{"compound": "orthorhombic CuHgPS4", "space_group": "Pna21", "method": "DD-r2SCANH with spin-orbit coupling", "calculated band gap [eV]": 2.31}
{"compound": "orthorhombic K2Cr3F9", "space_group": "Amm2", "method": "r2SCAN+U", "largest atomic moment [μB]": 3.07, "magnetisation [T]": 0.00, "lead of parallel spins over the best other order [meV per magnetic atom]": -3}
{"compound": "orthorhombic LiV2O4", "space_group": "Pmc21", "method": "r²SCAN", "magnetic moment [μB/atom]": 0.43}
{"compound": "BiAsO4", "space_group": "I41/a", "expt.": "density = 7.64 g/cm³ (tetrarooseveltite, scheelite type, from X-ray cell)", "method": "r2SCAN+rVV10", "density [g/cm³]": 7.68, "energy above competing phases [meV/atom]": -147, "cohesive energy [eV/atom]": 4.33}
{"compound": "CsFeOSe", "space_group": "C2/m", "method": "r²SCAN", "volume [Å³/atom]": 27.8}
{"compound": "monoclinic TlAg3Se2", "space_group": "C2/m", "method": "GGA-PBE", "volume [Å³/atom]": 24.6}
{"compound": "orthorhombic Be2MoF6", "space_group": "Amm2", "method": "r2SCAN+U", "calculated least direct gap [eV]": 4.10}
{"compound": "tetragonal Li6BeSiH4", "space_group": "I4/mmm", "method": "r²SCAN", "formation energy [eV/atom]": -0.26}
{"compound": "SrCo(AsO4)(OH)", "space_group": "P212121", "method": "r2SCAN+U", "largest altermagnetic splitting [eV]": 0.04, "mean altermagnetic splitting [eV]": 0.006, "lead of the best altermagnetic order over the best other [meV per magnetic atom]": 0.0}
{"compound": "monoclinic FeTiO(PO4)", "space_group": "C2/m", "method": "r2SCAN+U", "volume [Å³/atom]": 11.7}
{"compound": "CaMnO3", "space_group": "Pnma", "method": "a study of an altermagnet's splitting in HSE06 (with r2SCAN's k-mesh correction)", "remark": "from a coarse k-mesh", "mean altermagnetic splitting in HSE06 [eV]": 0.027}
{"compound": "tetragonal KMgSb", "space_group": "P4/nmm", "method": "r²SCAN", "density [g/cm³]": 3.21, "energy above competing phases [meV/atom]": -125, "cohesive energy [eV/atom]": 2.45}